Computed values

According to ωB97M-V//r2SCAN+rVV10, C2H6 adsorbate on a fluorinated m-ZrO2(-111) slab, 18.0 F atoms/nm² (adsorbed without dissociation, 0.75/nm²) (remark: not checked against measurements; the surface is metastable, as it has a lower form) has an adsorption energy (negative if bound) of -0.29 eV.

According to optB86b-vdW on r2SCAN geometries, vacancy-mediated titanium diffusion in Ir (Fm-3m) (substitutional on the Ir site, paired with V_Ir) (remark: the same calculation in r2SCAN missed its lab check on differences between solutes; a lower, disordered structure isn't counted) has an activation energy of diffusion with equilibrium vacancies of 4.46 eV and an activation energy of diffusion at a fixed vacancy concentration of 2.70 eV.

At the binary-encounter-Bethe (BEB) theory on Hartree-Fock orbitals with an ωB97M-V threshold level, gaseous AlH2(tBu) (name: (tert-butyl)dihydridoaluminium) (remark: not checked against measurements) shows a total electron-impact ionization cross section at 10 eV of 0.185 Å², a total electron-impact ionization cross section at 12 eV of 0.633 Å², a total electron-impact ionization cross section at 15 eV of 2.06 Å², a total electron-impact ionization cross section at 20 eV of 5.57 Å², a total electron-impact ionization cross section at 30 eV of 10.5 Å² and a total electron-impact ionization cross section at 50 eV of 14.2 Å².

According to r2SCAN+rVV10, monoclinic ZrO2 (P21/c) with 6.25% of its metal sites occupied by Si and 1.56% of its O sites empty, the vacancies being uncompensated (cell and ions relaxed to zero stress, single Zr30Si2O63 SQS cell) (remark: not checked against measurements) has a mean static permittivity (at fixed strain) of 19.2, a mean optical permittivity of 4.87, a lowest principal static permittivity (at fixed strain) of 16.4, a middle principal static permittivity (at fixed strain) of 19.6 and a highest principal static permittivity (at fixed strain) of 21.7.

At the HSE06 on r2SCAN+rVV10 geometries level, the 8-formula-unit CaTiO3 perovskite supercell with 1 Zr substituted for Ti (stress-free P1 structure) (remark: not checked against measurements) shows a computed band gap of 4.11 eV.

According to rev-vdW-DF2, the reaction Sc(CH3NC(CH3)NCH2)(Me-amd)2* → Sc(Me-amd)2* + CH3NC(CH3)NCH2* on Al/Sc-terminated Al3Sc(111) (Me-amd: N,N'-dimethylacetamidinate) (remark: this method missed its lab check; the barrier may be too low, as DFT didn't follow the whole path) has an activation barrier from the adsorbed reactant of 0.52 eV.

At the r2SCAN level, an O atom (bonded to 4 In; 3.22 Å from the defect) at an O vacancy (charge 0; the missing O was bonded to 1 In and 3 Zn; nearest metals In at 1.2 Å, Zn at 2.0 Å, Zn at 2.4 Å, Zn at 2.8 Å and Zn at 3.3 Å) in In-Ga-Zn oxide (amorphous, 3:1:1 metal atomic ratio) (remark: not checked against measurements; a learned potential made the glass; with the core hole its sign may differ) shows an initial-state O 1s binding-energy shift (relative to its element's mean in the defect-free film) of 0.18 eV and an initial-state O 1s binding-energy shift (relative to the same atom without the defect) of 0.02 eV.

According to r2SCAN, dangling bond on a silicon atom with two nitrogen and one oxygen nearest neighbors, in the vicinity of the Si2N2O/Si(001) interface (3.4 Å into the amorphous Si2N2O from interface 2, total charge 0, reaction: Si-H + H′2 → Si-H′ + HH′) (remark: one path at one site in one model; only H's modes are counted; not checked against measurements) has a zero-point correction to the forward barrier (with hydrogen) of 0.033 eV, a zero-point correction to the forward barrier (with deuterium) of 0.023 eV, a zero-point correction to the reverse barrier (with hydrogen) of 0.034 eV, a zero-point correction to the reverse barrier (with deuterium) of 0.024 eV, a zero-point correction to the reaction energy (with hydrogen) of -0.002 eV and a zero-point correction to the reaction energy (with deuterium) of -0.001 eV.

According to ωB97M-V/SMD//B3LYP-D4, intermediate 1 in the scission of the Si-O bond of SiO2 (cluster model SiF3-OSiH3) by H3PO4 in an aqueous medium (3 further explicit waters, etchant at 1 mol/L, associative path; at this point: adduct) has a Si-O Wiberg bond order (bond to the leaving group) of 0.71, an intrinsic atomic orbital charge on the central Si of 2.00 e and an intrinsic atomic orbital charge on the leaving O of -1.02 e.

At the ωB97M-V//ωB97X-D3(BJ) level, the gas-phase dissociative electron attachment e⁻ + OsOCl → OsCl⁻ + O (remark: not checked against measurements) shows a thermochemical threshold energy at 0 K of 4.12 eV.

According to transition-state theory on r2SCAN+rVV10, the reaction [C5H9O2]* + MoCl5 → Cl* + [C5H9O2]MoCl4 at a full inhibitor layer of pivalic acid (bound by tBuCOOH + NH2* → C5H9O2* + NH3; 3.4 per nm²), less one molecule per cell, on amorphous Si3N4 surface with 4.3 NH2 nm⁻² and 4.3 NH nm⁻² (1.16 nm² slab cell, gas phase at 10 Pa) (remark: not checked against measurements; its edge-sharing tetrahedra may be unusually reactive; one patch of a glass that a learned potential made; the slab has a lower form; with estimated vibrations) has a log10 of the prefactor of the reaction from the adsorbed state in s⁻¹ (400 °C) of 13.2 and a log10 of the rate constant of the reaction from the adsorbed state in s⁻¹ (400 °C) of -9.0.

According to a collision-limit estimate on PBE0-D3(BJ), the gas-phase reaction Zn(OMe)2 → Zn(OMe) + OMe (remark: not checked against measurements) has a log10 of an upper bound on the high-pressure rate constant in s⁻¹ (200 °C) of -16.7, a log10 of an upper bound on the high-pressure rate constant in s⁻¹ (300 °C) of -10.5 and a log10 of an upper bound on the high-pressure rate constant in s⁻¹ (400 °C) of -6.2.